Calculated properties

Compound & Symmetry & System & Theory & Remark & Result \\
\hline
ordered CdGeAs$_{1.5}$P$_{0.5}$ & C2, monoclinic & - & PET-MAD-S 1.6 (machine-learned potential) & - & bulk modulus B 64 GPa \\
ordered AgSn$_{0.5}$Ge$_{0.5}$Cl$_3$ & R3, rhombohedral & - & B3PW91 & - & calculated bandgap 4.8 eV \\
ordered MgS$_{0.5}$Te$_{0.5}$ & P3m1, trigonal & ε$_{biax}$ = +2.25% in the (0001) plane, all other strains zero & PBEsol & without LO-TO splitting & highest phonon wavenumber at q = 0 (without LO–TO splitting) 326 cm^-1 \\
ordered Ge$_{0.375}$Si$_{0.625}$ & I$\bar{4}$2m, tetragonal & - & vdW-DF3-opt2 & - & mean atomic volume 21 Å3/atom \\
TaNi$_2$Pb & Fm$\bar{3}$m, cubic & - & PBEsol & - & formation enthalpy 0.1 eV per atom \\
SrPtMg$_2$Si & I4mm, tetragonal & - & PBEsol & - & formation enthalpy -0.6 eV per atom \\
monoclinic BiSb3SSeTe4 & No. 8 & - & HSE06+D3(BJ) & doubtful: it includes the strain energy of another functional's geometry & ΔH$_{mix}$ relative to Sb$_4$SSeTe$_4$ (Cm) and Bi$_4$SSeTe$_4$ (Cm) 6.509 meV per atom \\
CaAuGaAl$_2$ & I4mm, tetragonal & - & r2SCAN & - & ρ$_{calc}$ 6.073 g/cm³; mean nearest-neighbour (NN) spacing 2.694 Å; cell length a 4.163 Å; c lattice constant 11.38 Å; average nearest-neighbor distance at the 5-coordinate Au site 2.578 Å \\
Cd$_4$SnSb & P4/mmm, tetragonal & - & LDA & - & density of states within about 0.2 eV of the Fermi energy 0.445 states/eV per atom \\
MgY$_2$F$_8$ & C2/m, monoclinic & uniaxial [010] strain of +3% & PBEsol & without LO-TO splitting & highest phonon wavenumber at q = 0 (without LO–TO splitting) 599 cm^-1 \\
V$_2$CuGa & P4/mmm, tetragonal & - & PET-OMat-S (machine-learned potential) & without LO-TO splitting & highest phonon wavenumber at q = 0 (without LO–TO splitting) 281 cm^-1 \\
Sr$_2$MgLi & P4mm, tetragonal & - & PBEsol & - & density of states within about 0.2 eV of the Fermi energy 0.621 states/eV per atom; mean Fermi velocity ⟨v$_F$⟩ 3.769 10⁵ m/s; polycrystalline shear modulus in the Voigt-Reuss-Hill approximation 11.79 GPa; VRH-averaged elastic modulus E 28.54 GPa; elastic stiffness coefficient c$_{11}$ 26.55 GPa; elastic stiffness coefficient c$_{12}$ 10.48 GPa \\